DFT results

Cu3Ir4Si2 in P-3m1, no. 164 | HSE06 hybrid DFT | calculated band gap 0.0 eV
AlGa3N4 in Amm2 | DFT (PBEsol) | calculated band gap 2.2 eV [experimental value: Al0.25Ga0.75N (alloy): optical gap = 4.2 eV (film, nanostructure, 10 K, approximate absorption edge, waveguide layer in GaN quantum dot heterostructure, photoluminescence excitation)]
RbCdP in P4/nmm, no. 129, on the lattice of RbZnP | HSE06 hybrid DFT | calculated band gap 1.3 eV
MgGeP2 in I-42d | DFT (PBEsol) | calculated band gap 1.3 eV [experimental value: MgGeP2 (sphalerite, F-43m): band gap = 2.0 eV]
BeSe in P-3m1, no. 164 | HSE06+D3(BJ) | calculated band gap 3.8 eV [experimental value: BeSe (F-43m): band gap = 4.2 eV]
LaYGa2 in P4/mmm | HSE06 hybrid DFT | calculated band gap 0.0 eV
Sr2Li2HfSe5 in C2/m, -1.5% biaxial strain in the (001) plane, other dimensions held | DFT-LDA | calculated band gap 0.5 eV
kesterite Cu2ZnSnS4, +3% uniaxial strain along [001], other dimensions held | HSE12s | calculated band gap 1.7 eV